First-principles data

According to r2SCAN, CaSn2Se2S in Amm2, #38 (remark: doubtful: the cell and its end members may not have kept one structure) has an excess enthalpy over a mechanical mixture of I4/mmm CaSn2S3 and I4/mmm CaSn2Se3 of 5.719 meV atom⁻¹.
According to rev-vdW-DF2, Ca2Sn4Se5S in Cmmm, #65 has an excess enthalpy over a mechanical mixture of I4/mmm CaSn2S3 and I4/mmm CaSn2Se3 of 2.114 meV atom⁻¹.